DFT results

compound; symmetry; case; functional; remark; result
4H-carborundum; -; S-on-C substitution adjacent to a Mg-on-Si substitution, 4H polytype, charge +1, C3v symmetry, local vibrational mode: the highest of 2, mostly of atoms other than the defect's Mg, 2-fold degenerate, in a phonon gap; r²SCAN; -; "fraction of the mode's kinetic energy on a C atom 2.04 Å from the defect's Mg atom 0.23; fraction of the mode's kinetic energy on a C atom 2.57 Å from the defect's Mg atom 0.17; fraction of the mode's kinetic energy on a C atom 2.02 Å from the defect's Mg atom 0.16; fraction of the mode's kinetic energy on a C atom 2.07 Å from the defect's Mg atom 0.09; proportion of the vibrational mode's kinetic energy localised on the magnesium of the defect 0.07; fraction of the mode's kinetic energy on a nearby Si atom 0.05"
indium monophosphide; -; O-on-P substitution adjacent to an O-on-P substitution, charge +2, C2v symmetry, local vibrational mode: the 6th highest of 6, shared by the defect's O and O, in a phonon gap; r²SCAN; the structure may be metastable in r2SCAN; "4th largest fractional contribution to the kinetic energy of the mode among the 4 indium atoms 2.22 Å from the defect's oxygen atom 0.03; displacement angle θ relative to ⟨111⟩ (other O of the two in the defect) 3 deg"
germanium; -; O interstitial defect adjacent to a substitutional As dopant, at the measured lattice, charge +1, C1 symmetry, local vibrational mode: the 2nd highest of 2; r²SCAN; -; "proportion of the vibrational mode's kinetic energy localised on the oxygen of the defect 0.55; fraction of the mode's kinetic energy on a Ge atom 1.76 Å from the defect's O atom 0.23; fraction of the mode's kinetic energy on a Ge atom 1.79 Å from the defect's O atom 0.21; vibration angle of the defect's O atom from a ⟨110⟩ direction 13 deg"
beta-gallium sesquioxide; -; Si-on-Ga substitution adjacent to an In-on-Ga substitution, charge +1, at a 6-fold site of Ga and a 4-fold site of Ga, C1 symmetry, local vibrational mode: the 4th highest of 4, mostly of atoms other than the defect's Si; r²SCAN; may lie within the host's longitudinal optical band; "normalized kinetic energy distribution (KED) weight in the mode for a neighboring O atom 1.66 Å away from the defect's Si 0.40; KE(O)/KE(mode) for O at 1.64 Å from defect Si (higher ratio of 2 such atoms) 0.21; normalized kinetic energy distribution (KED) weight in the mode for a neighboring O atom 1.65 Å away from the defect's Si 0.20; KE(O)/KE(mode) for O at 1.64 Å from defect Si (lower ratio of 2 such atoms) 0.07; proportion of the vibrational mode's kinetic energy localised on the silicon of the defect 0.05"
hexagonal La2O3; P-3m1; N on O's site next to Si on La's site, charge 0, at a 4-fold site of O, C1 but nearly Cs symmetry, local vibrational mode: the 4th highest of 5, mainly a stretch of O-Si; r²SCAN; -; "proportion of the vibrational mode's kinetic energy localised on the silicon of the defect 0.42; normalized kinetic energy distribution (KED) weight in the mode for a neighboring O atom 1.70 Å away from the defect's Si 0.41; KE(O)/KE(mode) for O at 1.68 Å from defect Si (higher ratio of 2 such atoms) 0.06; KE(O)/KE(mode) for O at 1.68 Å from defect Si (lower ratio of 2 such atoms) 0.04; proportion of the vibrational mode's kinetic energy localised on the nitrogen of the defect 0.02; polar angle θ of the displacement relative to c (defect Si) 7 deg"
2H-tungsten(IV) selenide; -; H interstitial defect adjacent to a Cl-on-Se substitution, 2H polytype, at the measured lattice, charge -1, Cs symmetry, local vibrational mode: the 3rd highest of 3; r²SCAN; -; "proportion of the vibrational mode's kinetic energy localised on the hydrogen of the defect 0.99; polar angle θ of the displacement relative to c (defect H) 79 deg"
gallium monoarsenide; -; H interstitial defect adjacent to a B-on-Ga substitution, charge +1, Cs symmetry, local vibrational mode: the 4th highest of 6; r²SCAN; the structure may be metastable in r2SCAN; "proportion of the vibrational mode's kinetic energy localised on the boron of the defect 0.93; KE(As)/KE(mode) for As at 2.18 Å from defect B (higher ratio of 2 such atoms) 0.02; KE(As)/KE(mode) for As at 2.18 Å from defect B (lower ratio of 2 such atoms) 0.02; vibration angle of the defect's B atom from a ⟨110⟩ direction 0 deg"
2H-MoS2; P63/mmc; N on S's site next to a vacancy of S, 2H polytype, at the measured lattice, charge 0, Cs but nearly C3v symmetry, local vibrational mode: the 3rd highest of 3; r²SCAN; may lie within the host's longitudinal optical band; "proportion of the vibrational mode's kinetic energy localised on the nitrogen of the defect 0.51; mode KE fraction on one Mo at 1.93 Å from defect N (max. of 3 values) 0.10; 2nd largest fractional contribution to the mode kinetic energy among the 3 Mo neighbours 1.93 Å away from the N of the defect 0.09; kinetic energy fraction of the mode localised on the 3rd largest contributor of the 3 Mo neighbours at 1.93 Å from the defect N 0.08; polar angle θ of the displacement relative to c (defect N) 4 deg"